Calculations on the gas-phase dissociation TaCl4(StBu)⁻ → TaCl3(StBu)⁻ + Cl with ωB97M-V//ωB97X-D3(BJ) (remark: not checked against measurements) yield an E_diss at 0 K of 4.42 eV. With ωB97M-V//ωB97X-D3(BJ), we obtain for the gas-phase dissociation MgH(OMe)⁺ → Mg(OMe)⁺ + H (remark: not checked against measurements) an E_diss at 0 K of 1.25 eV. Calculations on the gas-phase dissociation PHCl2⁺ → PHCl⁺ + Cl with ωB97M-V//ωB97X-D3(BJ) (remark: not checked against measurements) yield an E_diss at 0 K of 2.70 eV. Calculations on the gas-phase dissociation SiMe(SH)⁺ → Si(SH) + CH3⁺ with ωB97M-V//ωB97X-D3(BJ) (remark: not checked against measurements) yield an E_diss at 0 K of 4.65 eV. With ωB97M-V//ωB97X-D3(BJ), we obtain for the fragmentation of gaseous TaOCl⁺ to TaCl⁺ and a neutral O atom (remark: not checked against measurements) an E_diss at 0 K of 7.34 eV. Calculations on the RuClBr + Cl⁺ dissociation channel of isolated RuCl₂Br⁺ with ωB97M-V//ωB97X-D3(BJ) (remark: not checked against measurements; a ground state's spin is unsure) yield an E_diss at 0 K of 5.78 eV. Calculations on the gas-phase dissociation MoO(OMe)⁻ → MoO⁻ + OCH3 with ωB97M-V//ωB97X-D3(BJ) (remark: not checked against measurements; a ground state's spin is unsure) yield an E_diss at 0 K of 4.32 eV. With ωB97M-V//ωB97X-D3(BJ), we obtain for the gas-phase dissociation As2H4⁻ → AsH2AsH⁻ + H (parent molecule: diarsane) (remark: not checked against measurements) an E_diss at 0 K of 1.58 eV. Calculations on the gas-phase dissociation Al(nPr)Cl2⁺ → Al(nPr)Cl⁺ + Cl with ωB97M-V//ωB97X-D3(BJ) (remark: not checked against measurements) yield an E_diss at 0 K of 2.25 eV. Calculations on the gas-phase dissociation GeH2(vinyl)⁻ → GeH2⁻ + C2H3 with ωB97M-V//ωB97X-D3(BJ) (remark: not checked against measurements) yield an E_diss at 0 K of 3.06 eV. With ωB97M-V//ωB97X-D3(BJ), we obtain for the gas-phase dissociation LaI2(OH)⁺ (rearranged) → LaI2⁺ + OH (remark: not checked against measurements) an E_diss at 0 K of 3.26 eV. With ωB97M-V//ωB97X-D3(BJ), we obtain for the gas-phase dissociation GaHMe⁻ → GaH + CH3⁻ (remark: not checked against measurements) an E_diss at 0 K of 2.41 eV. Calculations on the gas-phase dissociation RuEt⁻ → Ru + C2H5⁻ with ωB97M-V//ωB97X-D3(BJ) (remark: not checked against measurements; spin-contaminated; an atom's spin-orbit lowering may be too small) yield an E_diss at 0 K of 3.07 eV. Calculations on the gas-phase dissociation InMe(NH2)⁻ → In(NH2) + CH3⁻ with ωB97M-V//ωB97X-D3(BJ) (remark: not checked against measurements; a structure keeps a stray imaginary mode) yield an E_diss at 0 K of 2.25 eV. With ωB97M-V//ωB97X-D3(BJ), we obtain for the gas-phase dissociation ZnH(OEt)⁻ → Zn(OEt)⁻ + H (remark: not checked against measurements; the ion is at best metastable) an E_diss at 0 K of 1.68 eV. With ωB97M-V//ωB97X-D3(BJ), we obtain for the gas-phase dissociation CF3CF=CHF⁺ → CHFCFCF2⁺ + F (parent molecule: (Z)-1,2,3,3,3-pentafluoropropene) (remark: not checked against measurements) an E_diss at 0 K of 2.50 eV. Calculations on the gas-phase dissociation PhCHO⁻ → Ph + HCO⁻ (parent molecule: benzaldehyde) with ωB97M-V//ωB97X-D3(BJ) (remark: not checked against measurements) yield an E_diss at 0 K of 4.23 eV. Calculations on the gas-phase dissociation Hf(MeCp)Me⁻ → HfMe⁻ + MeCp with ωB97M-V//ωB97X-D3(BJ) (remark: not checked against measurements) yield an E_diss at 0 K of 4.67 eV. With ωB97M-V//ωB97X-D3(BJ), we obtain for the gas-phase dissociation Zr(SiH3)4⁺ (rearranged) → Zr(SiH3)3 + SiH3⁺ (remark: not checked against measurements) an E_diss at 0 K of 4.02 eV. With ωB97M-V//ωB97X-D3(BJ), we obtain for the gas-phase dissociation nPr⁺ (rearranged) → C2H4⁺ + CH3 (parent molecule: propyl radical) (remark: not checked against measurements) an E_diss at 0 K of 4.16 eV. With ωB97M-V//ωB97X-D3(BJ), we obtain for C₂H₃⁺ formation via neutral loss of CH₃ from C₃H₆⁺ in the gas phase (parent molecule: propene) (remark: not checked against measurements) an E_diss at 0 K of 3.34 eV. Calculations on the gas-phase dissociation MoO2(OiPr)⁺ → MoO2⁺ + OiPr with ωB97M-V//ωB97X-D3(BJ) (remark: not checked against measurements) yield an E_diss at 0 K of 4.63 eV. Calculations on the gas-phase dissociation TiCpMe⁻ → TiCp + CH3⁻ with ωB97M-V//ωB97X-D3(BJ) (remark: not checked against measurements; a ground state's spin is unsure; more diffuse functions might bind the anion more) yield an E_diss at 0 K of 3.14 eV. Calculations on the gas-phase dissociation Nb(OMe)⁺ → Nb + OCH3⁺ (rearranged) with ωB97M-V//ωB97X-D3(BJ) (remark: not checked against measurements) yield an E_diss at 0 K of 5.24 eV. With ωB97M-V//ωB97X-D3(BJ), we obtain for the gas-phase dissociation AgCl(PMe3)⁺ → Ag(PMe3) + Cl⁺ (remark: not checked against measurements) an E_diss at 0 K of 8.95 eV. Calculations on bond cleavage in gaseous Sb(CF₃)Cl₂⁻ yielding Sb(CF₃)Cl⁻ and a neutral Cl atom with ωB97M-V//ωB97X-D3(BJ) (remark: not checked against measurements) yield an E_diss at 0 K of 3.15 eV. With ωB97M-V//ωB97X-D3(BJ), we obtain for the gas-phase dissociation SiCl3(StBu)⁺ → SiCl2(StBu)⁺ + Cl (remark: not checked against measurements) an E_diss at 0 K of 2.43 eV. With ωB97M-V//ωB97X-D3(BJ), we obtain for the gas-phase dissociation BCl2(OtBu)⁺ → BCl(OtBu) + Cl⁺ (remark: not checked against measurements) an E_diss at 0 K of 8.03 eV. Calculations on the reaction BiH₃⁺(g, rearranged) → BiH₂⁺(g) + H(g) with ωB97M-V//ωB97X-D3(BJ) (remark: not checked against measurements) yield an E_diss at 0 K of 2.33 eV. With ωB97M-V//ωB97X-D3(BJ), we obtain for the gas-phase dissociation i-C3F7I⁺ → CF3CFI⁺ + CF3 (parent molecule: heptafluoro-2-iodopropane) (remark: not checked against measurements) an E_diss at 0 K of 2.20 eV. With ωB97M-V//ωB97X-D3(BJ), we obtain for the gas-phase dissociation GaH3(CO)⁺ → GaH3⁺ (as loosely held pieces) + CO (remark: not checked against measurements) an E_diss at 0 K of 0.69 eV. With ωB97M-V//ωB97X-D3(BJ), we obtain for bond cleavage in gaseous POF₂⁻ yielding PF₂⁻ and a neutral O atom (remark: not checked against measurements) an E_diss at 0 K of 7.64 eV.